Computed values

Y6GeTe2Se3 (C2/m) was studied in r²SCAN+rVV10, where its orbital-resolved DOS at EF for Y 4d (eV⁻¹ per Y atom) equals 0.65, its orbital-resolved DOS at EF for Ge 4s (eV⁻¹ per Ge atom) equals 0.004, its orbital-resolved DOS at EF for Ge 4p (eV⁻¹ per Ge atom) equals 0.085, its orbital-resolved DOS at EF for Te 5s (eV⁻¹ per Te atom) equals 0.003, its orbital-resolved DOS at EF for Te 5p (eV⁻¹ per Te atom) equals 0.074 and its orbital-resolved DOS at EF for Se 4p (eV⁻¹ per Se atom) equals 0.055. BiRhTe (P21/c) was studied in r²SCAN, where its orbital-resolved DOS at EF for Bi 6s (eV⁻¹ per Bi atom) equals 0.033, its orbital-resolved DOS at EF for Bi 6p (eV⁻¹ per Bi atom) equals 0.16, its orbital-resolved DOS at EF for Rh 4d (eV⁻¹ per Rh atom) equals 0.26, its orbital-resolved DOS at EF for Te 5s (eV⁻¹ per Te atom) equals 0.029 and its orbital-resolved DOS at EF for Te 5p (eV⁻¹ per Te atom) equals 0.18. GaAlGe (F-43m) was studied in r²SCAN, where its orbital-resolved DOS at EF for Ga 4s (eV⁻¹ per Ga atom) equals 0.042, its orbital-resolved DOS at EF for Ga 4p (eV⁻¹ per Ga atom) equals 0.20, its orbital-resolved DOS at EF for Al 3p (eV⁻¹ per Al atom) equals 0.062, its orbital-resolved DOS at EF for Ge 4s (eV⁻¹ per Ge atom) equals 0.040 and its orbital-resolved DOS at EF for Ge 4p (eV⁻¹ per Ge atom) equals 0.13. NiRh4Ga3 (R-3m) was studied in r²SCAN, where its orbital-resolved DOS at EF for Ni 3d (eV⁻¹ per Ni atom) equals 1.56, its orbital-resolved DOS at EF for Rh 4d (eV⁻¹ per Rh atom) equals 0.51, its orbital-resolved DOS at EF for Ga 4s (eV⁻¹ per Ga atom) equals 0.013 and its orbital-resolved DOS at EF for Ga 4p (eV⁻¹ per Ga atom) equals 0.079. Ti3Pt2Zn2 (Cmmm) was studied in r²SCAN, where its orbital-resolved DOS at EF for Ti 3d (eV⁻¹ per Ti atom) equals 0.81, its orbital-resolved DOS at EF for Pt 5d (eV⁻¹ per Pt atom) equals 0.17 and its orbital-resolved DOS at EF for Zn 3d (eV⁻¹ per Zn atom) equals 0.014. Within r²SCAN, CaNbVIr2 (I-4m2) is found to have an orbital-resolved DOS at EF for Ca 3d (eV⁻¹ per Ca atom) of 0.32, an orbital-resolved DOS at EF for Nb 4d (eV⁻¹ per Nb atom) of 0.64, an orbital-resolved DOS at EF for V 3d (eV⁻¹ per V atom) of 1.12 and an orbital-resolved DOS at EF for Ir 5d (eV⁻¹ per Ir atom) of 0.20. Within r²SCAN, HfMnSi (P4/nmm) is found to have an orbital-resolved DOS at EF for Hf 5d (eV⁻¹ per Hf atom) of 0.64, an orbital-resolved DOS at EF for Mn 3d (eV⁻¹ per Mn atom) of 0.70 and an orbital-resolved DOS at EF for Si 3p (eV⁻¹ per Si atom) of 0.11. Within r²SCAN, WPt2Ag (P4/mmm) is found to have an orbital-resolved DOS at EF for W 5d (eV⁻¹ per W atom) of 0.72, an orbital-resolved DOS at EF for Pt 5d (eV⁻¹ per Pt atom) of 0.33 and an orbital-resolved DOS at EF for Ag 4d (eV⁻¹ per Ag atom) of 0.058. MoNiIr (P21/m) was studied in r²SCAN, where its orbital-resolved DOS at EF for Mo 4d (eV⁻¹ per Mo atom) equals 0.66, its orbital-resolved DOS at EF for Ni 3d (eV⁻¹ per Ni atom) equals 0.66 and its orbital-resolved DOS at EF for Ir 5d (eV⁻¹ per Ir atom) equals 0.69. Within r²SCAN, MgTiB4 (P6/mmm) is found to have an orbital-resolved DOS at EF for Ti 3d (eV⁻¹ per Ti atom) of 0.41 and an orbital-resolved DOS at EF for B 2p (eV⁻¹ per B atom) of 0.073. La4BiTe3 (Cmmm) was studied in r²SCAN+rVV10, where its orbital-resolved DOS at EF for La 5d (eV⁻¹ per La atom) equals 0.78, its orbital-resolved DOS at EF for La 4f (eV⁻¹ per La atom) equals 0.18, its orbital-resolved DOS at EF for Bi 6s (eV⁻¹ per Bi atom) equals 0.002, its orbital-resolved DOS at EF for Bi 6p (eV⁻¹ per Bi atom) equals 0.11, its orbital-resolved DOS at EF for Te 5s (eV⁻¹ per Te atom) equals 0.004 and its orbital-resolved DOS at EF for Te 5p (eV⁻¹ per Te atom) equals 0.060. BaAg2SnTe4 (I222) was studied in r²SCAN+rVV10, where its orbital-resolved DOS at EF for Ag 4d (eV⁻¹ per Ag atom) equals 0.013, its orbital-resolved DOS at EF for Ba 5d (eV⁻¹ per Ba atom) equals 0.020, its orbital-resolved DOS at EF for Sn 5s (eV⁻¹ per Sn atom) equals 0.038, its orbital-resolved DOS at EF for Sn 5p (eV⁻¹ per Sn atom) equals 0.002, its orbital-resolved DOS at EF for Te 5s (eV⁻¹ per Te atom) equals 0.00 and its orbital-resolved DOS at EF for Te 5p (eV⁻¹ per Te atom) equals 0.036. Within r²SCAN, SrLaAuSi3 (Fmmm) is found to have an orbital-resolved DOS at EF for Sr 4d (eV⁻¹ per Sr atom) of 0.42, an orbital-resolved DOS at EF for La 5d (eV⁻¹ per La atom) of 1.19, an orbital-resolved DOS at EF for La 4f (eV⁻¹ per La atom) of 0.070, an orbital-resolved DOS at EF for Au 5d (eV⁻¹ per Au atom) of 0.099 and an orbital-resolved DOS at EF for Si 3p (eV⁻¹ per Si atom) of 0.18. Within r²SCAN, Sc6In2O (Fm-3m) is found to have an orbital-resolved DOS at EF for Sc 3d (eV⁻¹ per Sc atom) of 0.97, an orbital-resolved DOS at EF for In 5s (eV⁻¹ per In atom) of 0.003, an orbital-resolved DOS at EF for In 5p (eV⁻¹ per In atom) of 0.099 and an orbital-resolved DOS at EF for O 2p (eV⁻¹ per O atom) of 0.064. Within r²SCAN, Mn2RhPt (I4/mmm) is found to have an orbital-resolved DOS at EF for Mn 3d (eV⁻¹ per Mn atom) of 0.58, an orbital-resolved DOS at EF for Rh 4d (eV⁻¹ per Rh atom) of 1.63 and an orbital-resolved DOS at EF for Pt 5d (eV⁻¹ per Pt atom) of 0.78. Within r²SCAN, C40 TaGe2 (P6422) is found to have an orbital-resolved DOS at EF for Ta 5d (eV⁻¹ per Ta atom) of 0.75, an orbital-resolved DOS at EF for Ge 4s (eV⁻¹ per Ge atom) of 0.037 and an orbital-resolved DOS at EF for Ge 4p (eV⁻¹ per Ge atom) of 0.15.